## GaAl2As3 [No. 156]
PBEsol results
calculated minimum direct band gap: 1.069 eV

## LiScPdSn [F-43m], (110) surface, 11.4 Å film
r2SCAN+D3(BJ) results
electron work function: 2.88 eV

## TaVPt6 [No. 123], neutral vanadium-on-Ta antisite defect, 32 atoms per supercell
PBEsol results
remark: doubtful
total magnetic moment per cell: 8.869 μB

## KCaAs [No. 129], (100) surface, 12.7-Å-thick slab
PET-OMAD-S (machine-learned potential) results
surface formation energy: 0.48 J/m²

## Y8GaTe4S3 [R-3m], Se substituting for Te (site 1 of 2), 1 in 8
vdW-DF2 results
remark: doubtful: it includes the strain energy of another functional's geometry
substitution energy E_sub: -0.82 eV

## Be2SbN3 [No. 36]
PET-OMat-S (machine-learned potential) results
volume: 9.9 Å^3/atom

## CoFe [No. 99]
v2-sregTM results
density of states N(E) averaged over approximately EF ± 0.4 eV: 0.625 states/eV per atom
spin polarisation in the vicinity of the Fermi level: -53.40 %
maximum site-projected spin moment: 2.805 μB
experiment: Fe0.5Co0.5 (alloy): ordered moment 2.9 μB (for Fe, neutron diffraction)

## Rh4Sn3As [No. 6], Pd_Rh (next to 1 As, 2 Rh and 5 Sn), 1 of 16 replaced
r2SCAN results
lattice parameter along the a axis: 5.820 angstrom
b-axis lattice constant: 3.732 angstrom
unit cell dimension c: 6.586 angstrom
mean dopant–neighbour distance over the 8 closest atoms: 2.783 angstrom
ΔV_atom/V_atom: 0.289 %